First-principles data

According to RPA+ on r2SCAN's orbitals, interstitial Mo (Mo$_\text{i}$) diffusion in diamond-cubic carbon (neutral) (remark: At the highest saddle the closed shell isn't the lowest electronic state; r2SCAN's gap at that k-point is only 0.31 eV in one structure, and the RPA is unsure at small gaps) has an activation energy for 3D migration of 4.30 eV. According to RPA+ on HSE06's orbitals, interstitial P (P$_\text{i}$) diffusion in rock-salt magnesia (-1 charge state) (remark: this method missed its lab check) has an activation energy for 3D migration of 1.26 eV. According to RPA+ on r2SCAN's orbitals, Cu migration by the interstitial mechanism in SiGe (ordered zinc-blende, charge +1) (remark: The lowest form's or the saddle's largest moves, in the smaller cell and then in HSE06, add up to over 0.8 Å, so HSE06's value is less sure) has an activation energy for 3D migration of 0.12 eV. At the hybrid DFT (HSE06) level, interstitial Au (Au$_\text{i}$) diffusion in zinc-blende gallium(III) arsenide (+1 charge state) shows an activation energy for 3D migration of 0.21 eV. According to DFT (r2SCAN), interstitial Co (Co$_\text{i}$) diffusion in wurtzite aluminum nitride (neutral, unpaired electrons: 1) (remark: The lowest form's or the saddle's largest moves, in the smaller cell and then in HSE06, add up to over 0.8 Å, so HSE06's value is less sure) has a migration barrier in the (0 0 1) plane of 0.80 eV and an E$_m$ (3D, upper bound) of 2.03 eV. At the DFT (r2SCAN) level, Si migration by the vacancy mechanism in Ru [P63/mmc] (hcp, on Ru's site, paired with a vacancy of Ru) shows a migration barrier for 3D diffusion of 1.76 eV, a highest transition state energy for dopant hopping of 0.64 eV, an activation energy for diffusion (E$_a$) of 4.31 eV, a monovacancy formation energy of 2.89 eV and a dopant–vacancy binding energy (positive for a bound pair) of 0.34 eV. Measurements on Cu (Fm-3m) find an activation energy of diffusion of 2.2 eV (for Co, tracer diffusion). According to DFT (r2SCAN), migration of the Co$_\text{Cu}$–V$_\text{Cu}$ pair in fcc copper has a migration barrier for 3D diffusion of 0.81 eV, a highest transition state energy for dopant hopping of 0.81 eV, an activation energy for diffusion (E$_a$) of 1.99 eV, a monovacancy formation energy of 1.18 eV and a dopant–vacancy binding energy (positive for a bound pair) of -0.01 eV. At the DFT (r2SCAN) level, interstitial Fe (Fe$_\text{i}$) diffusion in orthorhombic yttrium trifluoride (neutral, unpaired electrons: 2) (remark: The lowest form's or the saddle's largest moves, in the smaller cell and then in HSE06, add up to over 0.8 Å, so HSE06's value is less sure; this method missed its lab check) shows a migration energy along the [0 1 0] direction of 0.39 eV. According to RPA+ on r2SCAN's orbitals, interstitial Ti (Ti$_\text{i}$) diffusion in zinc-blende ZnS (+1 charge state, unpaired electrons: 3) (remark: If the spin changes on the way, to 1 unpaired electrons, the barrier in r2SCAN could be as low as 1.22 eV; If the spin changes on the way, to 1 unpaired electrons, the barrier in HSE06 could be as low as 1.34 eV; this method missed its lab check) has an activation energy for 3D migration of 1.54 eV. At the RPA+ on HSE06's orbitals level, interstitial Al (Al$_\text{i}$) diffusion in bulk 2H-molybdenum disulphide (+1 charge state) (remark: The program warned of gap_may_close; this method missed its lab check) shows a migration barrier in the (0 0 1) plane of 1.32 eV. According to hybrid DFT (HSE06), interstitial Br (Br$_\text{i}$) diffusion in β-gallium(III) oxide (-1 charge state) (remark: In r2SCAN a form with the displaced host atom further from the guest, or the host further rearranged, lies up to 0.2 eV below the lowest compact form) has a migration energy along [0 1 0] of 0.70 eV. According to r2SCAN on a learned potential's paths, interstitial Sr (Sr$_\text{i}$) diffusion in Sr$_3$SmRhO$_6$ [No. 167] (ion charge: 2, path: the easiest) has a migration energy of 0.31 eV.